Computed values

* Cr2Co (Fd-3m, no. 227): HSE06 near-Fermi-level density of states (DOS, window half-width ≈ 0.2 eV) 0.479 states/eV per atom
* WNi2Al3 (P4/mmm, no. 123): r2SCAN+rVV10 near-Fermi-level density of states (DOS, window half-width ≈ 0.2 eV) 0.328 states/eV per atom
* Ga2NP (R3m, no. 160), uniaxial ε_[1-100] = +2%, ε⊥ = 0: WC near-Fermi-level density of states (DOS, window half-width ≈ 0.2 eV) 0.076 states/eV per atom
* Hg2BC2 (I4/mmm, no. 139): r²SCAN near-Fermi-level density of states (DOS, window half-width ≈ 0.2 eV) 0.203 states/eV per atom